A (101) slab of Cd2GeSe4 in I-42m, no. 121 (5.2 Å thick layer) was studied in hybrid DFT (HSE06), where its calculated band-gap energy equals 3.0 eV.
Within PBEsol+SOC, a (110) slab of NaCl-type PuTe (10.9 Å thick layer) is found to have a calculated band-gap energy of 0.0 eV.
Within HSEsol, the (110) surface of Pd8Si2P in C2/m (3.9 Å film) is found to have a calculated band-gap energy of 0.0 eV.
A (100) slab of MnAg3Se4 in I-42m, no. 121 (14.6 Å thick layer) was studied in hybrid DFT (HSE06), where its calculated band-gap energy equals 0.0 eV.
Within hybrid DFT (HSE06), a 2D form of PbClI in P3m1, no. 156 (4 ML) is found to have a calculated band-gap energy of 3.2 eV.
A (100) slab of Cr5NiS8 in P-1, no. 2 (10.1 Å thick layer) was studied in PBEsol+DMFT (remark: not the ground state), where its calculated band-gap energy equals 0.0 eV.
The (0001) surface of CoNi2Al4 in R-3m (6.5 Å film) was studied in hybrid DFT (HSE06), where its calculated band-gap energy equals 0.0 eV.
The (11-20) surface of BaCu in R-3m (4.4 Å film) was studied in hybrid DFT (HSE06), where its calculated band-gap energy equals 0.0 eV.
Ta5Fe in C2/m was studied in HSE12s, where its calculated band-gap energy equals 0.0 eV.
A (100) slab of Sc3Ir2Ga4 in C2/m, no. 12 (8.5 Å thick layer) was studied in hybrid DFT (HSE06), where its calculated band-gap energy equals 0.0 eV.
La3Y3PSb5 in P1, no. 1 was studied in hybrid DFT (HSE06), where its calculated band-gap energy equals 0.0 eV.
A (100) slab of PtNi2 in C2/m, no. 12 (3.9 Å thick layer) was studied in hybrid DFT (HSE06), where its calculated band-gap energy equals 0.0 eV.
The (010) surface of Ag2TeS3 in Cc (5.7 Å film) was studied in DFT (PBEsol), where its calculated band-gap energy equals 1.5 eV.
A (100) slab of Pt3Cu4 in I4/mmm, no. 139 (6.8 Å thick layer) was studied in hybrid DFT (HSE06), where its calculated band-gap energy equals 0.0 eV.
Within hybrid DFT (HSE06), WTi2SiC4 in Pm, no. 6 is found to have a calculated band-gap energy of 0.0 eV.
Within hybrid DFT (HSE06), In2BiS in Fddd, no. 70 is found to have a calculated band-gap energy of 0.0 eV.